Calculated properties

Within TASK on r2SCAN geometries, AlP (F-43m) with a substitutional silicon concentration of 1.5×10²¹ cm⁻³ (6.25% of the phosphorus sublattice) (periodic dopants in the neutral charge state, lattice vectors of the r2SCAN-relaxed undoped host, spin-orbit effects omitted) (remark: not checked against measurements; its carriers are neither clearly free nor bound; the valence band edge is ill-defined) is found to have a mean energy of the Si p level in the valence band (above the valence band edge) of -0.06 eV, a bottom of the Si p level in the valence band (above the valence band edge) of -0.23 eV, a top of the Si p level in the valence band (above the valence band edge) of 0.14 eV, a filling of the Si p level in the valence band of 100 % and a share on Si of the Si p level in the valence band of 29 %.